Cl-terminated Si(100)-(2×1) (one Cl per dimer atom), one impact of a neutral 25 eV Cl atom, straight down the normal, aimed 1.91 Å off the Si atom sitting 1.2 Å below the top and 0.14 Å off the Si atom sitting 2.5 Å below the top, slab at 0 K / r2SCAN molecular dynamics (remark: one trajectory, not a mean) / projectile–Cl d_min over the whole run 2.60 Å / projectile–Si d_min over the whole run 1.49 Å / maximum Si recoil energy in the slab 18.21 eV / maximum Cl recoil energy in the slab 0.10 eV
bare 4H-SiC(11-20), surface Si atom (bonded to 3 C, and to Cl of the adsorbate; 0.2 Å below the adsorbate-free surface's top heavy atom; one of 2 alike) beside reacted BCl3 (split into BCl2 (on C and Si) and Cl (on Si)), coverage 0.93 per nm² / r2SCAN ΔSCF on r2SCAN+rVV10 geometries (remark: its lab check passed, but had no case like this; other products may be lower) / Si 2p3/2 binding energy (referenced to the vacuum level of the adsorbate-free surface, calibrated to one measured line) 105.83 eV / ΔBE(Si 2p3/2) vs. the substrate peak 0.30 eV / initial-state term of ΔE_B(Si 2p3/2) relative to the substrate line 0.19 eV / ΔBE_final(Si 2p3/2) vs. substrate peak 0.11 eV
2H-molybdenum disulphide in P63/mmc, no. 194, chlorine–vacancy complex (ClS–VMo), 2H polytype, at the measured lattice, charge -3, atom: Mo with 5 S at 2.34 to 2.40 Å and 1 Cl at 2.45 Å, 2.5 Å from the defect / HSE06 ΔSCF on r2SCAN geometries (remark: such values missed their lab check, which had only other elements) / ΔE_B(Mo 3d) relative to the perfect crystal -1.33 eV
bare TiN(100), ordered monolayer of the phosphonic acid C11H23O3P (R-PO(OH)2 → RPO3H* + ½ H2, R = undec-10-enyl) / BEEF-vdW on rev-vdW-DF2 geometries (remark: not checked against measurements; a small difference, which magnifies errors) / energy change per molecule added on taking the packing density from 3.20 to 3.74 per nm² (negative if energy is released) -3.4 eV / energy change per molecule added on taking the packing density from 3.74 to 4.48 per nm² (negative if energy is released) -1.9 eV
ZrC (zirconium carbide) in Fm-3m, no. 225, iron-for-zirconium substitution (FeZr) / optB86b-vdW on r2SCAN geometries (remark: not checked against measurements) / solution energy of Fe relative to bulk Fe and bulk Zr 4.96 eV
amorphous InGa3Zn2O8 capped with amorphous HfO2, O atom (bonded to 1 H at 0.97 Å, 1 Ga at 1.91 Å and 1 Zn at 1.92 Å; bonded to the added H; 1.5 Å into the amorphous InGa3Zn2O8 from the interface) at Al on Ga's site with added H (charge +1; 1.4 Å into the amorphous InGa3Zn2O8 from the interface) in a stack / r2SCAN ΔSCF on HSE06 geometries (remark: atoms' shifts narrowly missed their lab check; one small model of the interface) / O 1s core-level shift with respect to the mean binding energy in the interior of a-InGa3Zn2O8 without the defect 1.17 eV
product adduct in the gas-phase ligand-exchange reaction of TaH2Cl3 with AlH3 to give TaH3Cl2 and AlH2Cl, spin multiplicity 1 / ωB97X-D3(BJ) / scissile Ta–Cl bond distance 4.25 Å / Mayer bond order of the Ta–Cl bond broken in the reaction 0.00 / scissile Al–H bond distance 1.70 Å / Mayer bond order of the Al–H bond broken in the reaction 0.43 / separation of the tantalum and hydrogen atoms between which the reaction forms a bond 1.89 Å / tantalum-hydrogen bond order from Mayer analysis for the bond that the reaction forms 0.50
HI* + F* → HF* + I* on Ir(111) (13.6 F/nm² precoverage), 1.03 nm² of surface per periodic cell / harmonic transition-state theory on optB88-vdW//rev-vdW-DF2 (remark: the same calculation in rev-vdW-DF2 missed its lab check on clean surfaces' barriers; an adsorbed state may be short-lived; the path may rise further; only an estimate, as no saddle converged; may be too fast, as any rise to the separated fragments isn't counted) / log10 k_fwd (s⁻¹ per site, unit coverages) at 200 °C 13.0 / log10 k_fwd (s⁻¹ per site, unit coverages) at 300 °C 13.1 / log10 k_fwd (s⁻¹ per site, unit coverages) at 400 °C 13.1
amorphous In-Zn oxide (In:Zn = 1:2), O atom (bonded to 1 In and 3 Zn at 1.98 to 2.15 Å), defect-free, quenched sample 4 / r2SCAN with semicore states (remark: such values missed their lab check; a learned potential made the glass) / nuclear quadrupole coupling constant C_Q of ¹⁷O -1.81 MHz
alpha-aluminum oxide, carbon–calcium complex (CO–CaAl), charge +1, atom: Ca with 5 O at 2.11 to 2.54 Å and 1 C at 2.46 Å, part of the defect / HSE06 ΔSCF on r2SCAN geometries (remark: such values missed their lab check, which had only other elements) / Ca 2p BE shift referenced to the calcium-on-aluminum defect with charge -1 1.82 eV
amorphous indium gallium zinc oxide with an atomic ratio of In:Ga:Zn = 2:3:1, O atom (bonded to 3 Ga at 1.84 to 2.32 Å), no defects, quench #4 / r2SCAN with semicore states (remark: such values missed their lab check; a learned potential made the glass) / nuclear quadrupole coupling constant C_Q of ¹⁷O 4.96 MHz
InAlP2 (P-4m2) doped with germanium to 6.8×10²⁰ cm⁻³ (6.25% of the indium sites), alloy with chemical order, periodic uncharged dopants, r2SCAN-optimized lattice of the undoped material, site-symmetry group -42m / DFT (r2SCAN) (remark: not checked against measurements) / average distance from Ge to its nearest neighbors 2.459 Å / Ge displacement from the substitutional site 0.00 Å / total magnetic moment per dopant 0.93 μB / average bond length of the replaced host atom before doping 2.538 Å